formula  space group  theory  heat of formation [eV atom⁻¹]
orthorhombic C1 Mo1 N1 Ta1  Pmm2, no. 25  LDA  -0.89
rhombohedral Bi1 Cs2 K2 P1 Zn1  R3m, no. 160  HSE  -0.40